Computed values

Q: What does DFT (r2SCAN) give for PtAu (P-6m2) (+1% uniaxial strain along [0001])?
A: The lattice parameter a is 2.795 Å, the lattice parameter c is 4.877 Å, the density is 19.73 g/cm^3, the average nearest-neighbor distance is 2.795 Å, the shortest Au nearest-neighbour distance is 2.795 Å and the longest Au–X distance (X = first-shell neighbor) is 2.924 Å.

Task: estimate the DFT (PBEsol) result for HfSiC2 (P3m1) (+1% uniaxial strain along [0001]).
Answer: lattice parameter a 3.343 Å, lattice parameter c 5.371 Å, density 7.365 g/cm^3, average nearest-neighbor distance 1.948 Å, shortest Hf nearest-neighbour distance 2.074 Å and longest Hf–X distance (X = first-shell neighbor) 2.233 Å

Task: estimate the DFT (PBE) result for trigonal Cr1 N5 Nb1 W3 (P3m1) (ε_biax = -0.5% in the (0001) plane).
Answer: lattice parameter a 2.858 Å, lattice parameter c 14.18 Å, density 12.69 g/cm^3, average nearest-neighbor distance 2.156 Å, shortest W nearest-neighbour distance 2.150 Å and longest W–X distance (X = first-shell neighbor) 2.223 Å

Task: estimate the DFT (PBE) result for tetragonal strontium bromide iodide (P4/nmm).
Answer: lattice parameter a 5.506 Å, lattice parameter c 7.747 Å, density 4.164 g/cm^3, average nearest-neighbor distance 3.341 Å, shortest I nearest-neighbour distance 3.450 Å and longest I–X distance (X = first-shell neighbor) 3.893 Å